First-principles data

* Fe$_{6}$MoTa$_{2}$ (I4$_{1}$/amd): r2SCAN net spin moment 1.58 Bohr magnetons per atom
* SiTe2 (Ibam): rev-vdW-DF2 net spin moment 0.00 Bohr magnetons per atom
* Mg$_{3}$N$_{3}$Sc (P6$_{3}$/mmc): r2SCAN crystal density 3.14 g/cm3, energy of cohesion 4.55 eV per atom
* V2MoO8 (P21/m): HSE06+D3 (remark: near a switch in D3) Heyd–Scuseria–Ernzerhof (HSE06) bulk modulus B 59 GPa, elastic shear modulus μ at the HSE06 level 39 GPa, modulus of elasticity (HSE06) 97 GPa
* HgK$_{4}$P$_{2}$ (R$\bar{3}$m): HSE06 theoretical E$_{g}$^dir 1.78 eV
* CaSiO3 (Imma), (110) surface: r2SCAN surface energy 1.43 J/m²
* K$_{2}$Po$_{4}$Rb$_{2}$Zr (Pnma): r2SCAN crystal density 4.67 g/cm3, formation energy ΔE$_{cp}$ relative to the most competing phases 8 meV atom⁻¹, energy of cohesion 2.99 eV per atom
* CoS$_{6}$TiW$_{2}$ (P$\bar{6}$m2): r2SCAN+rVV10 enthalpy of formation -0.98 eV per atom
* Mg3TeS2 (Cmc21): r2SCAN+rVV10 crystal density 2.86 g/cm3, formation energy ΔE$_{cp}$ relative to the most competing phases 51 meV atom⁻¹, energy of cohesion 3.78 eV per atom
* NiP$_{2}$O$_{6}$ (nickel metaphosphate) (C2/c): r2SCAN+U site magnetic moment (max.) 1.75 Bohr magnetons, μ$_{0M}$ 0.00 T, energy of the lowest non-ferromagnetic order relative to the ferromagnetic state -1 meV per magnetic atom
* Mo$_{2}$O$_{5}$ (molybdenum(V) oxide) (C2/c): r2SCAN+rVV10 net spin moment 0.00 Bohr magnetons per atom
* N$_{4}$Nb$_{3}$ (Fd$\bar{3}$m): r2SCAN net spin moment 0.00 Bohr magnetons per atom
* CGaTa (I4/mmm): r2SCAN average volume per atom 14.1 Å^3/atom
* NiO$_{3}$Pd$_{2}$ (Pmm2): r2SCAN+U crystal density 7.66 g/cm3, formation energy ΔE$_{cp}$ relative to the most competing phases 93 meV atom⁻¹, density of states at the Fermi energy 0.27 per eV per atom
* ZnWS4 (I-4): r2SCAN+rVV10 average volume per atom 23.8 Å^3/atom
* LuMoGe (I4/mmm): r2SCAN average volume per atom 18.8 Å^3/atom
* Mn$_{2}$MoO$_{6}$ (P$\bar{1}$): r2SCAN+U (remark: the magnetic order is undecided) net spin moment 0.28 Bohr magnetons per atom
* Fe$_{3}$InO$_{6}$ (Pc): HSE06 theoretical E$_{gap}$ 3.48 eV
* YOsO4 (P2/c): r2SCAN B$_{0}$ 141 GPa
* GePdS$_{6}$Sb$_{2}$ (C2/m): r2SCAN+rVV10 average volume per atom 23.8 Å^3/atom
* InTaV$_{2}$ (Fm$\bar{3}$m): r2SCAN average volume per atom 16.9 Å^3/atom
* Al$_{8}$Co$_{2}$Fe$_{3}$ (I$\bar{4}$3m): r2SCAN shear elastic modulus 50 GPa, Young modulus 135 GPa
* Fe$_{4}$MoTi$_{3}$ (Im$\bar{3}$m), double counting: fixed, bands: pbesol, kelvin: 600: PBEsol+DMFT at 600 K with a fixed double counting, paramagnetic charge gap of the paramagnetic DMFT solution 0.0 eV, DMFT mass renormalization 1.82, γ$_{DMFT}$ per f.u. 55.8 mJ/(mol K²), maximum persistent local magnetic moment along one axis in the paramagnetic state (DMFT) 0.61 Bohr magnetons, largest instantaneous local magnetic moment along one axis from DMFT 1.82 Bohr magnetons
* Sr2RuNbO6 (P-62c): r2SCAN average volume per atom 12.8 Å^3/atom
* AuNbSe$_{4}$ (C2/m): r2SCAN+rVV10 crystal density 7.26 g/cm3, formation energy ΔE$_{cp}$ relative to the most competing phases 16 meV atom⁻¹, energy of cohesion 4.11 eV per atom, density of states at the Fermi energy 0.10 per eV per atom
* FSV (P$\bar{1}$): r2SCAN+rVV10 (remark: the magnetic order is undecided) net spin moment 0.67 Bohr magnetons per atom
* BiIrKO$_{6}$ (P312): r2SCAN energy gain of the lowest magnetic state found (collinear or noncollinear) over the trial's own order 7.1 meV per magnetic atom, energy gain of noncollinear order at fixed geometry 8.3 meV per magnetic atom, angle between the closest noncollinear magnetic moments 120 degrees, stabilisation energy of non-collinear magnetic order with respect to the lowest-energy collinear order 7.1 meV per magnetic atom, noncoplanar energy gain ΔE vs. the lowest collinear or coplanar spin arrangement 0.0 meV per magnetic atom, net magnetization after relaxing the spin orientations 0.00 T
* Bi$_{3}$Pd$_{3}$Y (Cmcm): r2SCAN+rVV10 net spin moment 0.00 Bohr magnetons per atom
* Mo$_{2}$NbO$_{12}$TiY (Cm): r2SCAN+rVV10 enthalpy of formation -2.75 eV per atom
* Cs$_{2}$NiF$_{6}$ (cesium hexafluoronickelate(IV)) (Fm$\bar{3}$m): r2SCAN+U enthalpy of formation -2.42 eV per atom
* In3SbS4 (I-42d): r2SCAN+rVV10 crystal density 4.87 g/cm3, formation energy ΔE$_{cp}$ relative to the most competing phases 80 meV atom⁻¹, energy of cohesion 3.47 eV per atom
* CoF$_{6}$Nb (P2$_{1}$/c): r2SCAN+U enthalpy of formation -2.92 eV per atom